Computed values

| Formula | Symmetry | Case | Theory | Remark | Result |
|---|---|---|---|---|---|
| amorphous In-Ga-Zn oxide (In:Ga:Zn = 5:1:6) | - | Zn atom (bonded to 4 O; 3.61 Å from the defect) at an O vacancy (charge +2; the missing O was bonded to 2 In and 2 Zn; nearest metals In at 2.5 Å, Zn at 2.6 Å, Zn at 2.6 Å, Zn at 2.6 Å and In at 2.7 Å) | r2SCAN | such values missed their lab check; a learned potential made the glass | C_Q(⁶⁷Zn) -13.7 MHz; EFG tensor asymmetry 0.55 |
| diamond cubic Si | Fd-3m | N on Si's site next to interstitial H, charge 0, C3v symmetry, local vibrational mode: the 3rd highest of 3, a bend or wag of H across its bond to Si, 2-fold degenerate | r2SCAN | - | fraction of the mode's kinetic energy localized on the defect's H atom 0.76; kinetic energy distribution (KED) fraction for one silicon atom 1.47 Å from the defect's hydrogen 0.09; kinetic energy distribution (KED) fraction for one silicon atom in the vicinity of the defect 0.03 |
| decomposition step of surface-bound cyclic C(CH)CHCHCHCH to cyclic C(C)CHCHCHCH plus adsorbed H on Ir(211) | - | - | r²SCAN+rVV10//rev-vdW-DF2 | the same calculation in rev-vdW-DF2 missed its lab check | forward barrier Ea,fwd, referenced to the adsorbed reactant 0.35 eV |
| gaseous Ru(dmpd)2 | - | 10 Pa in 100 Pa of N2, dmpd: 2,4-dimethylpentadienyl | unimolecular rate theory on ωB97M(2)//PBE0-D3(BJ) | the same calculation in ωB97M-V missed its lab check on main-group rates | upper-limit log10 k_tot (k_tot in s⁻¹), single-step unimolecular dissociation, all channels, 100 °C -37.6; upper-limit log10 k_tot (k_tot in s⁻¹), single-step unimolecular dissociation, all channels, 200 °C -26.0; upper-limit log10 k_tot (k_tot in s⁻¹), single-step unimolecular dissociation, all channels, 300 °C -18.2; upper-limit log10 k_tot (k_tot in s⁻¹), single-step unimolecular dissociation, all channels, 400 °C -12.5; temperature for an upper-limit total one-step unimolecular decomposition rate of 0.01 s⁻¹ 705 °C |
| InGaZnO4 (amorphous) | - | In atom (bonded to 5 O; to 6 O without the defect; 2.61 Å from the defect) at an O vacancy holding one H (charge +1; as H on metal; the missing O was bonded to 3 In and 1 Ga; nearest metals Ga at 1.9 Å, In at 2.2 Å, In at 2.4 Å, In at 2.6 Å and Ga at 3.6 Å) | LAK on r²SCAN geometries | such values missed their lab check, which had only other elements; a learned potential made the glass; the sign means little, as η is near 1 | C_Q (e²qQ/h) of ¹¹⁵In 166 MHz |
| Al(110) + 8.9 Cl/nm² (adsorbed on the bare surface) | - | in-plane supercell area: 0.90 nm2 | r²SCAN+rVV10 | a rebuilt layer, which a real surface needn't reach | pre-modification mean Bader charge, lifted surface Al bonded to 3 added Cl -0.07 e |
| wurtzite ZnO | P63mc | As on O's site, charge 0, spin 1/2, about Cs symmetry, nucleus: Zn with 3 O at 1.95 to 1.97 Å and 1 As at 2.33 Å, 2.33 Å from the atom with the most spin | HSE06 | the isotropic part lacks core polarization | ⁶⁷Zn A-tensor principal value closest to zero 4.58 MHz; middle ⁶⁷Zn A-tensor principal value (ordered by magnitude) 5.43 MHz; largest-magnitude principal value of the ⁶⁷Zn hyperfine tensor 17.9 MHz |
| monoclinic ZrO2 | #14 | chromium substituting for zirconium, spin state with total moment 3 μB for defect charge -1 and 4 μB for defect charge -2 | r2SCAN | one vibration describes it poorly; such values missed their lab check | HR factor, q = -1, starting at the q = -2 geometry 54; effective harmonic phonon energy of the q = -1 potential energy curve in the -1/-2 configuration coordinate diagram 35 meV; effective harmonic phonon energy of the q = -2 potential energy curve in the -1/-2 configuration coordinate diagram 21 meV |
| α-quartz SiO2 | P3221 | interstitial Cu, charge 0, spin 1/2, about C2 symmetry, nucleus: Cu with 2 O at 2.15 to 2.16 Å and 1 Si at 2.33 Å, part of the defect and with the most spin | HSE06 | transition-metal guests' couplings missed their lab check; this charge is never the stable one; much of the isotropic part may be the PAW potential's error; the orbital term is left out, and may be large | isotropic hyperfine coupling constant a_iso for ⁶³Cu 3844 MHz |
| amorphous indium gallium zinc oxide with an atomic ratio of In:Ga:Zn = 1:2:1 | - | Ga atom (neighbours O at 1.85, 1.85 and 1.86 Å; nearest metal Zn at 3.06 Å; 1.83 Å from the defect) with the most spin in its sphere at an O vacancy (charge +1; the missing O was bonded to 1 In, 2 Ga and 1 Zn; nearest metals Ga at 1.8 Å, In at 2.4 Å, Ga at 2.4 Å, Zn at 2.4 Å and Ga at 3.5 Å) | LAK on r²SCAN geometries | a learned potential made the glass; this form is never the stable one in HSE06 | s-orbital spin population in the atom's PAW sphere 0.110 electrons; p spin population ρp inside the atom's PAW sphere 0.108 electrons; d contribution to the atomic spin moment inside the PAW sphere 0.004 electrons |
| bare (110) surface of rutile SnO2 | - | reaction Sn(tfac)2* + Htfac(g) → Sn(tfac)3* + H* (on O) (tfac = trifluoroacetylacetonate) at a top Sn atom (originally bonded to 5 O), in-plane supercell area: 1.29 nm2 | ωB97M-V//r²SCAN+rVV10 | not checked against measurements; a state may be metastable; crowded by its periodic images; sensitive to the slab's thickness | ligand uptake energy (negative = exothermic) -1.08 eV |
| H interstitial at the SiO2/Si0.75Ge0.25(110) interface (Si0.75Ge0.25 strained to Si) | - | Si0.75Ge0.25 side of interface 2, 0.1 Å in, coordinated by 2 Si when charged +1 and by 1 Si when charged -1 | HSE06 | one site in one model; this method missed its lab check | 29Si isotropic hyperfine interaction at the main spin-bearing atom, charge state 0 -266.4 MHz |
| gas-phase dissociative ionization e⁻ + IrMeF → IrMe⁺ + F + 2 e⁻ | - | - | CCSD(T)//ωB97X-D3(BJ) | not checked against measurements; a ground state's spin is unsure | thermochemical threshold at 0 K 12.39 eV |
| (10-14) surface of MgCl2 | - | ligand transfer Cl* + H(Me2amd) → Me2amd* + HCl (Me2amd = N,N'-dimethylacetamidinate), which hands Me2amd to a top Mg atom (originally bonded to 5 Cl), in-plane supercell area: 1.56 nm2 | ωB97M-V//r²SCAN+rVV10 | not checked against measurements | ΔE_ads before reaction (negative if bound) -1.51 eV; reaction energy from the separated reactants to the adsorbed products, before desorption 0.33 eV; E_rxn for the most stable form of the surface found, isolated reactants to isolated products 0.33 eV |
| H interstitial inside the layer of free-standing monolayer 1T-ZrS2 | - | - | HSE06 | the same atoms are lower as another defect; a carrier spreads over the cell; such sites, shapes and spins missed their lab check | net spin polarization N_↑ − N_↓ in the 0 charge state 1 μB; dNN(H–S), q = 0 1.38 Å; net atomic charge of H from Bader analysis, charge state 0 -0.13 e |
| amorphous Si3N4 bearing 4.3 NH2 and 4.3 NH nm⁻² compared with amorphous SiO2 bearing 4.1 OH nm⁻² | - | initial uptake of (ethylcyclopentadienyl)(pyrrolyl)ruthenium with no inhibitor, precursor pressure at the surface 10 Pa | transition-state theory on r²SCAN+rVV10 (no better than guessing on published processes) | this method missed its lab check on sticking probabilities; first steps on ideal surfaces, not a film's selectivity; one patch of a glass that a learned potential made; the slab has a lower form; this approach missed its lab check on selectivity; uptake on SiO2 is rough | log10[uptake rate on Si3N4 / uptake rate on SiO2] at 250 °C -9.1; log10[uptake rate on Si3N4 / uptake rate on SiO2] at 350 °C -7.6 |
| CHCHCHC_ads → CHCHCC_ads + H_ads on silicon-terminated CoSi2(111) | - | - | rev-vdW-DF2 | this method missed its lab check | forward barrier Ea,fwd, referenced to the adsorbed reactant 1.52 eV |
| F on O's site in amorphous In-Zn oxide (In:Zn = 1:3) | - | at an O site originally bonded to Zn at 1.95 Å, Zn at 2.00 Å, Zn at 2.03 Å, In at 2.05 Å, Fermi level at the conduction band minimum, against ½F2 and ½O2 | r2SCAN | a learned potential made the glass; not checked against measurements; one site in one model; in a larger cell the conduction band may take its electrons; includes a lasting rearrangement of the glass | formation energy at charge -1 2.19 eV |
| surface step CH3CH(CH3)NC(CH3)NC(CH2)CH3* + O* → CH3CH(CH3)NC(CH3)NC(CH2)CH2* + OH* on the (111) face of copper | - | - | rev-vdW-DF2 | - | TS C···H distance (bond cleavage) 1.40 Å; transition-state H–O distance for the bond being formed 1.21 Å; magnitude of the TS imaginary frequency with the slab atoms held fixed 1139 1/cm; net Bader charge of the adsorbate at the transition state -1.28 e; ZPVE correction to the forward barrier height -0.13 eV |
| decomposition of adsorbed Ta((CH3)3CN)(NH3) to adsorbed Ta(NH3) and (CH3)3CN on the nitrogen-terminated (10-11) surface of ε-TaN | - | - | harmonic transition-state theory on rev-vdW-DF2 | this method missed its lab check on barriers; the saddle has no imaginary mode on a rigid slab | log10 k_fwd (s⁻¹) at 200 °C 2.8; log10 k_fwd (s⁻¹) at 300 °C 4.5; log10 k_fwd (s⁻¹) at 400 °C 5.7; common logarithm of the rate constant of the back reaction in s⁻¹ per site, at 300 °C and unit coverages 4.0 |
| monoclinic ZrO2 (space group P21/c) in which aluminum substitutes for 12.5% of the cations, filling one by one consecutive cation layers normal to b of the polar phase, and 3.12% of the oxygen sites are left empty to compensate | - | σ = 0, Zr28Al4O62 supercell | r2SCAN | not checked against measurements; the monoclinic phase is strongly distorted | pseudocubic lattice parameter, shortest axis 5.130 Å; middle pseudocubic lattice parameter 5.154 Å; length of the longest pseudocubic cell edge 5.338 Å |
| amorphous indium gallium zinc oxide with an atomic ratio of In:Ga:Zn = 2:1:3 | - | O atom (bonded to 4 Zn at 1.94 to 1.97 Å), non-defective cell, melt-quench realization 1 | r2SCAN | such values missed their lab check; a learned potential made the glass | oxygen-17 quadrupolar coupling C_Q -1.67 MHz; EFG tensor asymmetry 0.65 |
| hexagonal BN | - | carbon substituting for nitrogen, at the measured lattice, charge 0, spin 1/2, about D3h symmetry, nucleus: B with 2 N at 1.44 Å and 1 C at 1.51 Å, 1.51 Å from the atom with the most spin, mean of 3 alike | PBEsol on HSE06 geometries | - | ¹¹B Fermi contact term A_iso -15.0 MHz; axial part b of the boron-11 hyperfine tensor (where A∥ = a + 2b) -2.04 MHz; boron-11 quadrupole coupling constant (QCC) 3.88 MHz; net unpaired spin inside the atomic Voronoi polyhedron 0.038 electrons |
| gas-phase dissociation ZrCpF2 → ZrF2 + Cp | - | - | B2GP-PLYP-D3(BJ)//ωB97X-D3(BJ) | not checked against measurements; a ground state's spin is unsure | dissociation energy at 0 K 4.80 eV |
| one Ag atom on free-standing graphene with a divacancy whose 4 rim atoms each carry one H | - | at the transition state for passing through | r²SCAN+rVV10 | - | distance from the sheet's mid-plane 0.00 Å; QTAIM charge of Ag 0.57 e; minimum Ag–C separation 2.25 Å; deformation energy of the sheet 2.19 eV |
| CoSi | #198 | germanium atoms randomly occupying silicon lattice sites, concentration 12% on the silicon sublattice, 6.2 per 100 sites overall | r²SCAN on PBEsol geometries | - | approximate relative contribution of cobalt to the PDOS at EF 97 %; approximate relative contribution of silicon to the PDOS at EF 2 %; approximate relative contribution of germanium to the PDOS at EF 1 % |
| [Fe(HS)(H2O)5]²⁺(aq) | - | octahedral, sextet; ligand, in any protonation state: sulfide | B3LYP-D4/C-PCM with no outer waters | - | O–H distance for the bond involving the most positive hydrogen atom 0.973 Å; vibrational ZPE 346.0 kJ/mol; coordination number of Fe 6 |
| one Mg atom on free-standing monolayer 1H-MoSe2 with two Se vacancies, one in each face and as close as they can be | - | - | rev-vdW-DF2 on r²SCAN+rVV10 geometries | the same calculation in r2SCAN+rVV10 missed its lab check | maximum binding energy over all sites, relative to the free atom (positive = bound) 1.05 eV; energy at the penetration transition state, referenced to the free atom 1.17 eV; relative energy of the deepest site (zero: adatom on pristine sheet) -0.71 eV; energy change from an adatom on the pristine sheet to the transition state for crossing the sheet 1.52 eV |
| CH3CH(CH)O on the Si/Ti-terminated C54 TiSi2(131) surface (a < b < c setting) | - | - | optB88-vdW//rev-vdW-DF2 | the same calculation in rev-vdW-DF2 missed its lab check | ΔEf (vs. CH4(g), H2O(g), H2(g)) 1.11 eV |
| amorphous indium gallium zinc oxide with an atomic ratio of In:Ga:Zn = 1:1:4 | - | O atom (neighbours Zn at 2.01 Å (which has 4 O), In at 2.10 Å (5 O), Zn at 2.10 Å (5 O), In at 2.17 Å (5 O)), no defects, quench #3, broadening = 1 eV, energy calibrated to expt. ZnO peak | r²SCAN with a full core hole | not checked against measurements; a learned potential made the glass | oxygen K-edge photoabsorption cross section at peak 1 of 5 0.73 Mb; O K-edge XAS intensity at the top of peak 2 of 5 (as a cross section) 0.79 Mb; O K-edge NEXAFS cross section at the 3rd of 5 maxima 0.71 Mb; σ_abs at the 4th of 5 O K-edge maxima 0.74 Mb; σ_abs at the 5th of 5 O K-edge maxima 0.43 Mb |
| gas-phase electron-impact dissociative ionization AsCl + e⁻ → As⁺ + Cl + 2e⁻ | - | - | PBE0-D3(BJ)//ωB97X-D3(BJ) | not checked against measurements; an atom's spin-orbit lowering may be too small | thermochemical threshold at 0 K 13.05 eV |
| gas-phase reaction TaF5(thf) → TaF5 + THF | - | thf: tetrahydrofuran | ωB97M(2)//PBE0-D3(BJ) | not checked against measurements | ΔH_diss(298 K) of the bond 128.5 kJ/mol |